Calculated properties

compound & space group & functional & formation energy [eV per atom] & observed \\
\hline
Cd$_3$Br$_2$F$_4$ & R$\bar{3}$m & r2SCAN+D4 & -2.0 & - \\
HfTi2S6 & C2/m & r²SCAN & -1.6 & - \\
KCu$_2$GaS$_3$ & Ama2 & r²SCAN & -0.7 & - \\
LaPt2Zn2 & I4/mmm & GGA-PBEsol & -0.8 & - \\
LiPdH$_2$ & R$\bar{3}$m & r²SCAN & -0.3 & - \\
Cs$_2$KBiBr$_6$ & P2$_1$/c & r2SCAN+rVV10 & -1.6 & - \\
NaTe & P6$_3$/mmc & r2SCAN+rVV10 & -0.8 & NaTe (phase not stated): formation enthalpy -173.3 kJ/mol \\
Ca$_3$SnS$_4$ & R3m & r2SCAN+rVV10 & -2.0 & - \\
LiBiO$_2$ & Ibam & r2SCAN+D4 & -1.6 & - \\
SiAsBr & P2$_1$/m & rev-vdW-DF2 & -0.3 & - \\
WMoO$_6$ & Pc & r2SCAN+rVV10 & -2.2 & - \\
Y$_2$GaI$_2$ & P$\bar{3}$m1 & r2SCAN+rVV10 & -1.2 & - \\
LiRaP & P4/nmm & r2SCAN+rVV10 & -1.0 & - \\
K2Sc2Se3S & Pm & r2SCAN+rVV10 & -1.9 & - \\
Cs$_2$LiIrH$_6$ & Fm$\bar{3}$m & r²SCAN & -0.3 & - \\
CaMgCd & P4/nmm & GGA-PBEsol & -0.2 & - \\